{"formula": "Rb2Hg7", "sg": "P-3m1", "case": "crystal structure from r2SCAN", "xc": "HSE06 + Boltzmann transport with a constant mean free path", "remark": "not checked against measurements", "transverse orbital magnetoresistance Δρ/ρ at Bλ = 100 T nm (averaged over three axes) [%]": 3.1, "transverse orbital magnetoresistance Δρ/ρ at Bλ = 1000 T nm (averaged over three axes) [%]": 71, "longitudinal orbital MR ratio [ρ(B) − ρ(0)]/ρ(0) at Bℓ = 100 T nm, three-axis mean [%]": 1.3, "longitudinal orbital MR ratio [ρ(B) − ρ(0)]/ρ(0) at Bℓ = 1000 T nm, three-axis mean [%]": 22}
{"formula": "CaPt2", "sg": "P6_3/mmc", "case": "crystal structure from r2SCAN", "xc": "LAK + Boltzmann transport with a constant mean free path", "remark": "the same calculation in r2SCAN missed its lab check", "apparent charge-carrier density from the modulus of the mean Hall constant at 295 K [×10²² cm⁻³]": 1.36, "Hall mobility at 295 K divided by the mean free path in nm [cm2/V·s]": 2.13}
{"formula": "B* on Al/Co-terminated CoAl(110)", "xc": "rev-vdW-DF2", "remark": "this method missed its lab check", "formation energy ΔEf with respect to gaseous BH3 and H2 [eV]": -1.01}
{"formula": "amorphous GaZnO_x (Ga/Zn = 1/2)", "case": "Zn atom (bonded to 5 O; to 4 O without the defect; 2.55 Å from the defect) at interstitial H (charge +1; as a hydroxyl; nearest metals Zn at 2.5 Å, Zn at 2.5 Å, Zn at 2.7 Å, Zn at 2.9 Å and Zn at 3.2 Å)", "xc": "HSE06 on r²SCAN geometries", "remark": "such values missed their lab check; a learned potential made the glass; includes a lasting rearrangement of the glass", "⁶⁷Zn NMR quadrupolar coupling parameter C_Q [MHz]": -19.3}
{"formula": "non-crystalline InGaZnO4", "case": "In atom (neighbours O at 2.00, 2.11, 2.17, 2.24 and 2.25 Å; nearest metal Ga at 3.09 Å; 2.81 Å from the defect) at interstitial H (charge +1; as a hydroxyl; nearest metals Zn at 2.4 Å, Ga at 2.5 Å, In at 2.8 Å, In at 2.9 Å and Zn at 2.9 Å)", "xc": "HSE06 on r²SCAN geometries", "remark": "such values missed their lab check, which had only other elements; a learned potential made the glass; includes a lasting rearrangement of the glass", "C_Q (e²qQ/h) of ¹¹⁵In [MHz]": -284, "asymmetry parameter η of the electric field gradient tensor": 0.72}
{"formula": "inward diffusion of O at the ferromagnetic Co(0001) surface", "case": "oxygen coverage 2.1 nm⁻², from the most favorable site on the surface to the most favorable one at most 2.15 Å beneath it", "xc": "r²SCAN+rVV10 + harmonic transition-state theory on rescaled rev-vdW-DF2 geometries and vibrations", "decadic logarithm of the 200 °C rate coefficient in s⁻¹": -16.8, "decadic logarithm of the 300 °C rate coefficient in s⁻¹": -11.6, "decadic logarithm of the 400 °C rate coefficient in s⁻¹": -8.0}
{"formula": "amorphous Si3N4 with 4.3 NH2 and 4.3 NH per 100 Å² of surface", "case": "full inhibitor layer of acetic acid (bound by AcOH + NH2* → C2H3O2* + NH3), surface cell area 1.16 nm², 4.3 molecules nm⁻²", "xc": "r²SCAN+rVV10", "remark": "one patch of a glass that a learned potential made; the slab has a lower form", "diameter of the largest hole left once the weakest-bound molecule is removed [Å]": 3.4, "A_vdW/A_surface, with A_vdW the area covered by the molecules' van der Waals spheres": 0.73, "largest pinhole diameter [Å]": 3.4, "mean molecular height above the surface, measured to the topmost atom [Å]": 2.9}
{"formula": "cristobalite-like germanium(IV) selenide", "sg": "I-42d", "case": "point defect B(Ge)", "xc": "HSE06 hybrid DFT", "shortest B–Se bond length, q = +1 [Å]": 1.92, "B off-site displacement, q = +1 [Å]": 0.66, "shortest B–Se bond length, q = -1 [Å]": 2.05, "B off-site displacement, q = -1 [Å]": 0.01}
{"formula": "the reaction CH3CH2C* → CH3CHC* + H* on Ru(10-15)", "xc": "harmonic transition-state theory on rev-vdW-DF2", "remark": "this method missed its lab check on barriers", "lg(k_fwd/s⁻¹) at 200 °C": 9.1, "lg(k_fwd/s⁻¹) at 300 °C": 9.7, "lg(k_fwd/s⁻¹) at 400 °C": 10.1, "common logarithm of the rate constant of the back reaction in s⁻¹ per site, at 300 °C and unit coverages": 4.9}
{"formula": "a-SiO2 between two W(110) contacts (1.8 extra O/nm²)", "case": "mean line of the regular O atoms 3 to 5.5 Å from the metal in the amorphous SiO2 in a stack", "xc": "LAK ΔSCF on r²SCAN geometries", "remark": "one small model of the interface; the stack has a lower, rebuilt form; the oxide's binding energies are probably too high", "O 1s XPS peak position in binding energy (EF = 0, calibrated to one measured peak) [eV]": 532.67}
{"formula": "splitting of surface-bound MoOCl3 into surface-bound MoOCl2 and one chlorine adatom on the molybdenum/silicon-terminated (110) face of tetragonal MoSi2", "xc": "r²SCAN+rVV10//rev-vdW-DF2", "remark": "the same calculation in rev-vdW-DF2 missed its lab check", "activation energy from the adsorbed reactant [eV]": 0.30, "apparent activation barrier, referenced to the gas-phase reactant [eV]": -4.39}
{"formula": "clean NiSi(010) surface (indexed in Pnma with b as the shortest axis)", "case": "surface Si atom (bonded to 4 Ni and Si, and to Cl of the adsorbate; 0.1 Å above the adsorbate-free surface's top heavy atom) beside reacted SiMe2Cl2 (split into C2H6ClSi (on Ni and Si) and Cl (on Si)), coverage = 0.89/nm2", "xc": "PBEsol ΔSCF on r²SCAN+rVV10 geometries", "remark": "its lab check passed, but had no case like this; the thin slab distorts; the surface is metastable, as it has a lower form; other products may be lower", "BE(Si 2p3/2) relative to the Fermi edge with single-line experimental calibration [eV]": 100.03, "Si 2p3/2 core-level shift with respect to the substrate line [eV]": 0.27}
{"formula": "gaseous Cu(acac)(NCMe)", "case": "name: (acetonitrile)(acetylacetonato)copper", "xc": "ωB97X-D3(BJ)", "shortest Cu–O bond length (central atom to ligand) [Å]": 1.974, "longest centre–ligand distance r_max(Cu–O) [Å]": 1.993, "r(Cu-N) [Å]": 1.877, "narrowest N–Cu–O angle [degrees]": 130, "maximum N-Cu-O angle [degrees]": 135, "oxygen–copper–oxygen angle [degrees]": 96}
{"formula": "germanium-I", "case": "point defect Si(Ge), lowest-energy configuration for each charge state", "xc": "r2SCAN meta-GGA", "one third of the trace of the isotropic elastic dipole tensor, Tr(P)/3, in the 0 charge state (positive if the defect expands the lattice) [eV]": -1.5}
{"formula": "a-SiO2 slab with 4.1 surface OH per nm²", "case": "reaction [C2H3O2]* + AlMe2(OiPr) → Me* + [C2H3O2]AlMe(OiPr) (AlMe2(OiPr) = isopropoxodimethylaluminium) at a full inhibitor layer of acetic acid (bound by AcOH + OH* → C2H3O2* + H2O; 3.4 per nm²), slab cell with a surface area of 1.45 nm²", "xc": "optB88-vdW//r²SCAN+rVV10", "remark": "not checked against measurements; one patch of a glass that a learned potential made; the slab has a lower form", "energy of the adsorbed products relative to the separated reactants [eV]": -2.10, "ΔE_rxn (separated reactants → separated products) [eV]": -0.96}
{"formula": "BPSG with an atomic ratio B:P:Si = 3:2:14 (modeled as Si28B6P4O75)", "case": "reaction B-O + HF → B-F + H-O of one molecule with one B-O bond, attack on B with 3 O ligands, at one bond of length 1.35 Å selected for a low TS, leaving O attached to 1 B and 1 Si at 155° relative to the bond", "xc": "PBE0-D3(BJ) on r²SCAN+rVV10 geometries", "remark": "the glass is a bond-switching model; the molecule splits at another bond first", "calculated supercell band gap at Γ in the product state [eV]": 7.84}